First-principles data

Task: estimate the SCAN result for alpha-GeTe (space group R3m) (under biaxial strain of -1.6% in the (0001) plane) (remark: doubtful: the gap is so narrow that the bands may be inverted).
Answer: mh* (harmonic average over directions) 0.120 m0
In experiments on GeTe (R3m), the hole mass is 0.3 m_e (2e+20 carriers per cm³, density-of-states).

Task: estimate the r2SCAN meta-GGA result for body-centered cubic Mo (uniaxially strained by +2% along [111]).
Answer: ρ(300 K) 6 μΩ-cm
In experiments on unstrained Mo (Im-3m), the resistivity is 5.17 μΩ cm (273 K).